Simulation summary

Sm3CuSnS7 [P63] by r2SCAN shifted to the HSE06 gap -> refractive index at long wavelengths 2.59, electronic permittivity 6.71, refractive index at 589 nm 2.77, birefringence at long wavelengths 0.045, birefringence at 589 nm 0.067, onset of direct absorption at 1 per μm 2.85 eV
Ti2RhPt5 [Pbam] by r2SCAN meta-GGA -> mean Bader basin volume (Ti) 8.8 Å³, mean Bader basin volume (Rh) 15.0 Å³, mean Bader basin volume (Pt) 17.2 Å³
Ti5Ta2Nb2 [P-1] by r2SCAN meta-GGA (remark: metallic, and in good metals electrons carry most of the heat) -> bulk over shear modulus 3.89, longitudinal sound speed 4.69 km/s, transverse sound speed 2.05 km/s, mean sound speed 2.32 km/s, Debye temperature 265 K, minimum lattice thermal conductivity 0.72 W/(m K)
Sc2Au3Zn [P-3m1] by r2SCAN meta-GGA -> interband ε2 (3 eV) 8.3, interband ε2 (5 eV) 8.1
SrMnOS [Cmc2_1] by r2SCAN meta-GGA -> mean spins with what they induce (Mn) 5 μB
Li3Al2RhO6 [C2/m] by r2SCAN meta-GGA -> mean electron mass 3.40 electron masses
Sc2Ni3Rh3 [Pmmm] by r2SCAN meta-GGA -> Curie temperature 321 K, mean field temperature 422 K, Curie Weiss temperature 405 K, magnon bandwidth 718 meV
Zr3Ni2PdZn3 [P-62m] by r2SCAN meta-GGA -> field gradient Vzz (Zn) 1.66 ×10²¹ V/m², field gradient's asymmetry (Zn) 0.90, quadrupole coupling size (Zn) 4.89 MHz, highest NQR line (Zn) 1.31 MHz